Simulation summary

Within transition-state theory on HSE06-D3(BJ)//r²SCAN+rVV10 with a CCSD(T) cluster correction, the etch step (*O)3Si(NH2) + HF(g) + HF(g) → (*O)3SiF + HF(g) + NH3(g) (HF replacing NH2, with a second HF as the proton's relay) on α-cristobalite SiO2(101) surface with 4.9 NH2 groups per nm² (1.63 nm² surface cell) (remark: r2SCAN+rVV10 missed its lab check on barriers; the products lie above the transition state; the surface is metastable, as it has a lower form) is found to have a decadic logarithm of the barrier-crossing rate constant in s⁻¹ from the adsorbed state at 25 °C of 1.8, a decadic logarithm of the barrier-crossing rate constant in s⁻¹ from the adsorbed state at 250 °C of 6.7 and a decadic logarithm of the barrier-crossing rate constant in s⁻¹ from the adsorbed state at 600 °C of 9.4.